Calculated properties

When the initial uptake of RuO4 with no inhibitor on bare Cu(111) surface versus a methylated amorphous SiO2 surface used to model SiOCH, with 2.8 Si-CH3 and 1.4 OH per nm² (precursor at 10 Pa) is calculated with transition-state theory on r²SCAN+rVV10 (no better than guessing on published processes) (remark: this method missed its lab check on sticking probabilities; first steps on ideal surfaces, not a film's selectivity; one patch of a glass that a learned potential made; the slab may have a lower form; this approach missed its lab check on selectivity; uptake on Cu(111) may be too high; uptake on SiOCH may be too low), the log10 of the uptake rate on Cu(111) over that on SiOCH (150 °C) is 13.2, the log10 of the uptake rate on Cu(111) over that on SiOCH (250 °C) is 11.5 and the log10 of the uptake rate on Cu(111) over that on SiOCH (350 °C) is 10.2.